Computed values

[DFT-PBEsol] Ga2AlPAs2 (I-4m2, no. 119), under uniaxial strain of +3% in the [100] direction, other dimensions fixed (remark: without LO-TO splitting): highest zone-center phonon frequency = 373 cm-1
[DFT-r2SCAN] Ni2CuAl (I4/mmm) (remark: without LO-TO splitting): highest zone-center phonon frequency = 336 cm-1
[DFT-PBEsol] H4SnNCl3 (R3, no. 146) (remark: without LO-TO splitting): highest zone-center phonon frequency = 3300 cm-1
[LC-ωPBE] Cs-Rb-Ag-Bi compound Cs3RbAg2Bi2 (Pm, no. 6) (remark: without LO-TO splitting): highest zone-center phonon frequency = 179 cm-1
[SOGGA] barium strontium indium oxide BaSr2InO (P4/mmm, no. 123) (remark: without LO-TO splitting): highest zone-center phonon frequency = 211 cm-1
[DFT-r2SCAN] Ti-Nb-Ga-Al compound TiNbGaAl (Pmmm, no. 47), biaxially strained by +2% in the (100) plane (remark: without LO-TO splitting): highest zone-center phonon frequency = 326 cm-1
[DFT-HSE06] Ag-Pt compound Ag3Pt (I4/mmm, no. 139) (remark: without LO-TO splitting): highest zone-center phonon frequency = 175 cm-1
[DFT-PBEsol] rubidium cadmium chloride (RbCdCl3) (P63/mmc, no. 194) (remark: without LO-TO splitting): highest zone-center phonon frequency = 257 cm-1